r2SCAN+rVV10 with HSE06 band edges gives a pyrochlore bismuth ruthenate (100) contact to cubic strontium telluride (100) (remark: this method failed a lab check: a barrier's change between two metals on one substrate) a Schottky barrier Φ_n of 1.79 eV and a Schottky barrier Φ_p of 0.41 eV. r2SCAN with HSE06 band edges gives V3B2 on AlAs(001) (remark: this method failed its lab check) a Schottky barrier Φ_n of 0.54 eV and a Schottky barrier Φ_p of 1.46 eV. r2SCAN with HSE06 band edges gives Nb4N5 on diamond(111) (remark: this method failed its lab check) a Schottky barrier Φ_n of 4.14 eV and a Schottky barrier Φ_p of 1.16 eV. Measurements on Ni on TiO2 (rutile) find a Schottky barrier for electrons of 1.1 eV (film, 298 K, effective barrier, thermally grown oxide on Ti, current-voltage). r2SCAN+rVV10 with HSE06 band edges predicts that the brookite-type titanium dioxide (001)–nickel(111) interface has a Schottky barrier Φ_n of 0.73 eV. r2SCAN with HSE06 band edges gives Ru on β-Ga2O3(100) (remark: this method failed its lab check) a Schottky barrier Φ_n of 0.36 eV and a Schottky barrier Φ_p of 3.83 eV. r2SCAN+rVV10 with HSE06 band edges predicts that the rutile-type germanium dioxide (100)–copper(001) interface has a Schottky barrier Φ_n of 0.55 eV. r2SCAN with HSE06 band edges gives an erbium monosilicide/4H-SiC(0001̄) Schottky contact (remark: this method failed its lab check; 4f levels left out) a Schottky barrier Φ_n of 2.20 eV and a Schottky barrier Φ_p of 0.93 eV. r2SCAN with hybrid band edges predicts that a-Hf₂Sc₂O₇ on top of gallium phosphide (remark: a learned potential made the glass; this method failed its lab check) has an electron injection barrier of 1.483 eV and a hole injection barrier of 2.359 eV.